{"compound": "CrSi2", "space_group": "No. 139", "method": "DFT-r2SCAN", "ρ_calc [g/cm³]": 5.16, "formation energy with respect to competing phases [meV/atom]": -123, "cohesive energy [eV per atom]": 4.54, "DOS at EF [per eV per atom]": 0.05, "experiment": "CrSi2 (P6222): density = 4.99 g/cm³ (298 K, X-ray density)"}
{"compound": "MnFeO2(OH)", "space_group": "P-3m1", "method": "r2SCAN+U+rVV10", "ρ_calc [g/cm³]": 4.32, "formation energy with respect to competing phases [meV/atom]": 56}
{"compound": "dolomite CaMg(CO3)2", "method": "DFT-r2SCAN", "ρ_calc [g/cm³]": 2.88, "formation energy with respect to competing phases [meV/atom]": -6, "cohesive energy [eV per atom]": 5.93, "experiment": "density = 2860 kg/m³ (dolomite, 300 K)"}
{"compound": "Ba2SrAl2N4", "space_group": "No. 15", "method": "DFT-r2SCAN", "ρ_calc [g/cm³]": 5.27, "formation energy with respect to competing phases [meV/atom]": 65, "cohesive energy [eV per atom]": 4.67}
{"compound": "Sr2CrOsO6", "space_group": "P4/mcc", "method": "r2SCAN+U", "ρ_calc [g/cm³]": 7.15, "formation energy with respect to competing phases [meV/atom]": 29}
{"compound": "YAl4N5", "space_group": "No. 36", "method": "DFT-r2SCAN", "ρ_calc [g/cm³]": 3.83, "formation energy with respect to competing phases [meV/atom]": 134, "cohesive energy [eV per atom]": 5.81}
{"compound": "Ba2Fe2O5", "space_group": "No. 63", "method": "DFT-r2SCAN", "ρ_calc [g/cm³]": 4.63, "formation energy with respect to competing phases [meV/atom]": 72, "cohesive energy [eV per atom]": 5.34}
{"compound": "Hg2GeBi4", "space_group": "No. 111", "method": "r2SCAN+rVV10", "ρ_calc [g/cm³]": 9.29, "formation energy with respect to competing phases [meV/atom]": 212, "cohesive energy [eV per atom]": 2.04, "DOS at EF [per eV per atom]": 0.22}
{"compound": "Cu5Si3", "space_group": "No. 164", "method": "DFT-r2SCAN", "ρ_calc [g/cm³]": 6.18, "formation energy with respect to competing phases [meV/atom]": 80, "cohesive energy [eV per atom]": 4.17, "DOS at EF [per eV per atom]": 0.22}
{"compound": "Sr2Y2O5", "space_group": "Cmcm", "method": "DFT-r2SCAN", "ρ_calc [g/cm³]": 5.16, "formation energy with respect to competing phases [meV/atom]": 42, "cohesive energy [eV per atom]": 6.33}
{"compound": "GeNbO4", "space_group": "Pc", "method": "DFT-r2SCAN", "ρ_calc [g/cm³]": 5.52, "formation energy with respect to competing phases [meV/atom]": 103, "cohesive energy [eV per atom]": 5.88}
{"compound": "HfNbMn3Ge", "space_group": "No. 186", "method": "DFT-r2SCAN", "ρ_calc [g/cm³]": 9.28, "formation energy with respect to competing phases [meV/atom]": 62, "cohesive energy [eV per atom]": 4.68, "DOS at EF [per eV per atom]": 0.62}
{"compound": "Mn2CoGeN", "space_group": "No. 123", "method": "DFT-r2SCAN", "ρ_calc [g/cm³]": 7.01, "formation energy with respect to competing phases [meV/atom]": 172, "cohesive energy [eV per atom]": 4.19, "DOS at EF [per eV per atom]": 0.51}
{"compound": "KAlSiAs2", "space_group": "No. 186", "method": "r2SCAN+rVV10", "ρ_calc [g/cm³]": 3.32, "formation energy with respect to competing phases [meV/atom]": 77, "cohesive energy [eV per atom]": 3.58}
{"compound": "BaSr2MnPHF4", "space_group": "No. 160", "method": "DFT-r2SCAN", "ρ_calc [g/cm³]": 4.34, "formation energy with respect to competing phases [meV/atom]": 59, "cohesive energy [eV per atom]": 4.66}
{"compound": "KAl2SbO6", "space_group": "No. 12", "method": "DFT-r2SCAN", "ρ_calc [g/cm³]": 4.25, "formation energy with respect to competing phases [meV/atom]": 17, "cohesive energy [eV per atom]": 5.29}
{"compound": "YZr2Te3", "space_group": "No. 189", "method": "r2SCAN+rVV10", "ρ_calc [g/cm³]": 7.07, "formation energy with respect to competing phases [meV/atom]": 86, "cohesive energy [eV per atom]": 5.15, "DOS at EF [per eV per atom]": 0.66}
{"compound": "LaYTiO5", "space_group": "No. 14", "method": "DFT-r2SCAN", "ρ_calc [g/cm³]": 5.66, "formation energy with respect to competing phases [meV/atom]": 61, "cohesive energy [eV per atom]": 7.02}
{"compound": "SrAgNbO4", "space_group": "No. 143", "method": "DFT-r2SCAN", "ρ_calc [g/cm³]": 5.72, "formation energy with respect to competing phases [meV/atom]": 81, "cohesive energy [eV per atom]": 5.67}
{"compound": "LiFe2O3", "space_group": "No. 52", "method": "r2SCAN+U", "ρ_calc [g/cm³]": 4.08, "formation energy with respect to competing phases [meV/atom]": 40}
{"compound": "CaCuMgVSe4", "space_group": "No. 1", "method": "DFT-r2SCAN", "ρ_calc [g/cm³]": 4.83, "formation energy with respect to competing phases [meV/atom]": 92, "cohesive energy [eV per atom]": 4.04}
{"compound": "BiZr2O2", "space_group": "No. 139", "method": "DFT-r2SCAN", "ρ_calc [g/cm³]": 8.63, "formation energy with respect to competing phases [meV/atom]": 67, "cohesive energy [eV per atom]": 6.24, "DOS at EF [per eV per atom]": 0.30}
{"compound": "Cu4ZnO3", "space_group": "No. 166", "method": "DFT-r2SCAN", "ρ_calc [g/cm³]": 6.00, "formation energy with respect to competing phases [meV/atom]": 91, "cohesive energy [eV per atom]": 3.90}
{"compound": "Ca3YTe4", "space_group": "No. 12", "method": "DFT-r2SCAN", "ρ_calc [g/cm³]": 4.77, "formation energy with respect to competing phases [meV/atom]": 26, "cohesive energy [eV per atom]": 4.24, "DOS at EF [per eV per atom]": 0.31}